First-principles data

| Compound | Space group | Case | Functional | Remark | Result |
|---|---|---|---|---|---|
| CaZn | R-3m, rhombohedral | - | r²SCAN | - | calculated band gap 0.00 eV |
| ordered Sb2Se0.5Te2.5 | Imm2, orthorhombic | - | MACE-MPA-0 (machine-learned potential) | - | E_form -0.04 eV per atom |
| SrRh6SbAs3 | P-6m2, hexagonal | neutral antisite Sb on the Rh sublattice (11-fold site), supercell size: 33 atoms | PBEsol | - | electronic density of states near the Fermi level (within about 0.4 eV) 0.510 states/eV per atom |
| LaOH | R-3m, rhombohedral | (11-20) surface plane, 10.0 Å thick film | HISS | - | ionization potential 4.94 eV |
| PdNi5 | P-3m1, trigonal | (10-10) surface plane, 11.0 Å thick film | r²SCAN | - | surface energy 2.00 J/m^2 |
| SrMg2YAu4 | R-3m, rhombohedral | neutral Mg-site vacancy, 32 atoms per supercell, pure elements as reference | r²SCAN+SOC | doubtful | ΔEf 1.47 eV |
| Ca3MgMo4O16 | C2, monoclinic | - | LDA | doubtful: it includes the strain energy of another functional's geometry | E_form -2.80 eV per atom |
| Co7Ni | Fm-3m | - | r²SCAN | - | cell parameter a 7.007 angstrom |